Computed values

Lu-Zr-Tc-Zn compound LuZrTcZn (space group P4mm, #99) by anisotropic Eliashberg theory in PBEsol → anisotropic Eliashberg T_c 0.5 K
cesium lutetium zinc selenide CsLuZnSe3 (space group Cmcm, #63) by DD-r²SCANH with spin-orbit coupling → calculated electronic band gap 3.74 eV
K-Pd-Au compound K3Pd4Au11 (space group P6/mmm, #191) by DFT-r2SCAN → theoretical density 12.13 g/cm^3, energy above the lowest-energy combination of other phases 10 meV atom⁻¹, cohesion energy 3.36 eV atom⁻¹, N(E_F) 0.23 per eV per atom
BiSF (space group Pnma, #62) by r²SCAN+rVV10 → frequency ω of the phonon with the highest Raman intensity 60 cm-1, differential Raman cross-section per unit volume of the most intense peak above 50 cm⁻¹ 5594.0 10⁻⁹ per cm and steradian, combined scattering efficiency of all Raman peaks above 50 cm⁻¹ (longitudinal optical phonons omitted) 19015.1 10⁻⁹ per cm and steradian, integrated intensity of the strongest Raman peak relative to the total above 50 cm⁻¹ (LO modes excluded) 29 %, maximum zone-center phonon frequency without the nonanalytic correction 327 cm-1